Calculated properties

As2O3 (P2_1), scheme: MBD-FI, parts: layers by HSE06 without dispersion (on r2SCAN+D4's structures) -> exfoliation energy in HSE06 without a dispersion term -0.6 meV/Å²
Sn3As2Te2S4 (R-3m), scheme: MBD-FI, parts: layers by HSE06 without dispersion (on r2SCAN+rVV10's structures) -> exfoliation energy in HSE06 without a dispersion term -0.9 meV/Å²
monoclinic GeAs (C2/m), scheme: MBD-FI, parts: layers by HSE06 without dispersion (on r2SCAN+D4's structures) -> exfoliation energy in HSE06 without a dispersion term 0.5 meV/Å²
CrSiSe3 (R-3), scheme: MBD-FI, parts: layers by HSE06 without dispersion (on r2SCAN+rVV10's structures) -> exfoliation energy in HSE06 without a dispersion term -2.1 meV/Å²
InGeTe3 (P-31m), scheme: MBD-FI, parts: layers by HSE06 without dispersion (on r2SCAN+rVV10's structures) -> exfoliation energy in HSE06 without a dispersion term 0.1 meV/Å²
CrO(PO4) (P4/n), scheme: MBD-FI, parts: layers by HSE06 without dispersion (on r2SCAN+rVV10's structures) -> exfoliation energy in HSE06 without a dispersion term -10.2 meV/Å²
Bi2Pb2Po2S3 (P-3m1), scheme: MBD-FI, parts: layers by HSE06 without dispersion (on r2SCAN+rVV10's structures) -> exfoliation energy in HSE06 without a dispersion term 2.8 meV/Å²
Au3F8 (P2_1/c), scheme: MBD-FI, parts: layers by HSE06 without dispersion (on r2SCAN+rVV10's structures) -> exfoliation energy in HSE06 without a dispersion term 0.0 meV/Å²